{"compound": "GaPtSi2", "space_group": "C2/m, No. 12", "method": "r²SCAN", "ΔE_f [eV atom⁻¹]": -0.3}
{"compound": "Bi3O7Os", "space_group": "P2_1, No. 4", "method": "r²SCAN", "shear modulus [GPa]": 59, "elastic modulus [GPa]": 151}
{"compound": "Br9Cs4O3Os2", "space_group": "I4/mmm, No. 139", "method": "r²SCAN+rVV10", "remark": "the magnetic order is undecided", "largest atomic magnetic moment [μB]": 1.28, "μ_0M_s [T]": 0.02, "energetic preference for ferromagnetism over the lowest-lying alternative ordering [meV per magnetic atom]": -2}
{"compound": "CoO3Y", "space_group": "Cc, No. 9", "method": "r²SCAN", "remark": "the magnetic order is undecided", "largest atomic magnetic moment [μB]": 1.69, "μ_0M_s [T]": 0.00, "energetic preference for ferromagnetism over the lowest-lying alternative ordering [meV per magnetic atom]": -227.8}
{"compound": "Fe2GaIrO6", "space_group": "Ibca, No. 73", "method": "r²SCAN+U", "mass per unit volume [g/cm³]": 7.44}
{"compound": "Cu3O4", "space_group": "I4_1/amd, No. 141", "method": "r²SCAN+U", "ΔE_f [eV atom⁻¹]": -0.6}
{"compound": "Sb2Ti5Zr", "space_group": "P-4m2, No. 115", "method": "GGA-PBEsol", "mass per unit volume [g/cm³]": 6.68, "energy above the lowest-energy combination of other phases [meV atom⁻¹]": 70, "density of states at the Fermi energy [per eV per atom]": 1.68}
{"compound": "K7SbTe13Ti7", "space_group": "P1, No. 1", "method": "r²SCAN", "remark": "the magnetic order is undecided", "magnetic moment per atom [μB per atom]": 0.2}
{"compound": "CO6Si2", "space_group": "I4/m, No. 87", "method": "r²SCAN+rVV10", "ΔE_f [eV atom⁻¹]": -2.5}
{"compound": "AgInS2", "space_group": "Pna21", "system": "(011) surface", "method": "r²SCAN", "surface energy [J/m²]": 0.5}
{"compound": "La5PbSi2O", "space_group": "P4/ncc", "method": "r²SCAN", "magnetic moment per atom [μB per atom]": 0.0}
{"compound": "Cu2NiPd3", "space_group": "P4/mmm, No. 123", "method": "r²SCAN", "mass per unit volume [g/cm³]": 10.63}
{"compound": "MgO5Ru2", "space_group": "Cm, No. 8", "method": "r²SCAN", "largest atomic magnetic moment [μB]": 1.15, "μ_0M_s [T]": 0.00, "energetic preference for ferromagnetism over the lowest-lying alternative ordering [meV per magnetic atom]": -10}
{"compound": "Au4La2O2Ti", "space_group": "I4/mmm, No. 139", "method": "r²SCAN+rVV10", "ΔE_f [eV atom⁻¹]": -1.7}
{"compound": "Ba3MnO9Ta2", "space_group": "P-3m1, No. 164", "method": "r²SCAN+U", "cell volume per atom [Å3/atom]": 14}
{"compound": "SbTe4Ti", "space_group": "P-3, No. 147", "method": "r²SCAN+rVV10", "cell volume per atom [Å3/atom]": 31}
{"compound": "florenskyite (FePTi)", "method": "r²SCAN", "magnetic moment per atom [μB per atom]": 0.0}
{"compound": "MoSe3Y", "space_group": "C2/m, No. 12", "method": "r²SCAN+rVV10", "cell volume per atom [Å3/atom]": 22}
{"compound": "N4Ti3", "space_group": "C2/m, No. 12", "method": "r²SCAN", "mass per unit volume [g/cm³]": 3.94, "E_coh [eV atom⁻¹]": 6.34}
{"compound": "Hf2Mn6SiTi2V", "space_group": "P-3m1, No. 164", "system": "double counting: fixed, bands: pbesol, kelvin: 600", "method": "PBEsol+DMFT at 600 K with a fixed double counting", "share of the density of states projected onto magnetic ions at the poorer gap edge in dynamical mean-field theory (0 if there is no gap or a wide band sets it) [%]": 0.00}
{"compound": "Cd2SeTe", "space_group": "P-4m2, No. 115", "method": "r²SCAN+rVV10", "theoretical min. direct gap [eV]": 0.92}
{"compound": "Ni3HfO5", "space_group": "Pmma", "method": "r²SCAN+U", "largest atomic magnetic moment [μB]": 1.65, "μ_0M_s [T]": 0.00, "energetic preference for ferromagnetism over the lowest-lying alternative ordering [meV per magnetic atom]": -109}
{"compound": "FeLaSi2", "space_group": "Cmcm, No. 63", "method": "r²SCAN", "shear modulus [GPa]": 68, "elastic modulus [GPa]": 165}
{"compound": "AuCoS2", "space_group": "R-3m, No. 166", "method": "r²SCAN", "shear modulus [GPa]": 49, "elastic modulus [GPa]": 128}
{"compound": "Au2SbSe3", "space_group": "C2/m, No. 12", "system": "spin-paired calculation", "method": "r²SCAN+rVV10", "cell volume per atom [Å3/atom]": 25}
{"compound": "MgMo2CN2", "space_group": "R-3m", "method": "r²SCAN", "mass per unit volume [g/cm³]": 7.21, "energy above the lowest-energy combination of other phases [meV atom⁻¹]": 57, "E_coh [eV atom⁻¹]": 5.73, "density of states at the Fermi energy [per eV per atom]": 0.23}
{"compound": "CuF3H4N", "space_group": "Fdd2, No. 43", "method": "r²SCAN+U", "cell volume per atom [Å3/atom]": 9}
{"compound": "(0001) CuS2Zr surface", "space_group": "P3m1, No. 156", "method": "r²SCAN", "surface energy [J/m²]": 0.4}
{"compound": "LiNi2Ga3O7", "space_group": "C2/m", "method": "r²SCAN+U", "shear modulus [GPa]": 39, "elastic modulus [GPa]": 102}
{"compound": "TiNi4P2", "space_group": "P42/mnm", "system": "(311) surface", "method": "r²SCAN", "surface energy [J/m²]": 1.9}
{"compound": "B2Fe3O6", "space_group": "Pnnm, No. 58", "method": "r²SCAN+U", "largest atomic magnetic moment [μB]": 3.50, "μ_0M_s [T]": 0.00, "energetic preference for ferromagnetism over the lowest-lying alternative ordering [meV per magnetic atom]": -12}
{"compound": "Fe3NaO9Pt2", "space_group": "R-3c, No. 167", "method": "r²SCAN+U", "mass per unit volume [g/cm³]": 7.24, "energy above the lowest-energy combination of other phases [meV atom⁻¹]": 42}